DFT results

At the PBEsol level, a neutral V_Sn center in Ti2CSn MAX phase [P63/mmc] (biaxial ε∥ = +1.6%, (0001) plane in the ordered lattice's basis, cell size 32 atoms) shows an average outward breathing displacement of the defect's nearest neighbours of -0.001 Å and a maximum displacement of a host atom from its unrelaxed position of 0.038 Å.

According to r2SCAN, a neutral Sc_Al center in ScAlO3 (scandium aluminum oxide) [R32] (40-atom simulation cell) has an average outward breathing displacement of the defect's nearest neighbours of 0.127 Å and a maximum displacement of a host atom from its unrelaxed position of 0.172 Å.

According to PBE, a neutral Fe_Ni center in intermetallic Fe5CoPd2Ni2 [P2/m] (30-atom simulation cell) has an average outward breathing displacement of the defect's nearest neighbours of 0.011 Å and a maximum displacement of a host atom from its unrelaxed position of 0.044 Å.

According to r²SCAN+D3(BJ), a neutral S vacancy (site 5 of 7) in Mo3ReS7Te [P3m1] (36-atom cell) has an average outward breathing displacement of the defect's nearest neighbours of -0.023 Å and a maximum displacement of a host atom from its unrelaxed position of 0.121 Å.